Calculations on triclinic Li₂Sn₃PbCl₁₀ (#1) with MACE-MPA-0 (machine-learned potential) (remark: doubtful: the cell and its end members may not have kept one structure) yield an energy of mixing from LiSn2Cl5 and LiPb2Cl5 in the P1 structure of 0.075 meV/atom. With HSE06, we obtain for the (010) facet of monoclinic ZrSnO₄ (#15) (film thickness 10.6 Å) a calculated smallest direct gap of 4.944 eV.